Simulation summary

rutile TiO2 codoped with 2 Al_Ti and 1 Mo_Ti per 16 f.u., energetically preferred among the configurations studied, no residual stress, space group No. 8 (Cm), a ≤ b (ideal rutile host axes), monodomain at 0 K with strain held fixed
functional: DFT-PBEsol
remark: the same calculation in r2SCAN+rVV10 missed its lab check; functionals disagree on whether it's polar; the cell is polar, so this may be a frozen ferroelectric's response; undoped rutile TiO2 comes out much too soft
lowest eigenvalue of ε(0): 192
middle eigenvalue of ε_static: 247
maximum static dielectric eigenvalue ε_max: 316

Zr-site co-substituted SrZrO3 perovskite (1 Mg + 2 Ta, 8-f.u. cell), lowest-energy arrangement found, stress-free, space group P-1, pseudocubic axes with a ≤ b ≤ c, single domain at 0 K, clamped strain
functional: DFT-PBEsol
remark: the same calculation in r2SCAN+rVV10 missed its lab check
lowest eigenvalue of ε(0): 34.5
middle eigenvalue of ε_static: 37.9
maximum static dielectric eigenvalue ε_max: 48.2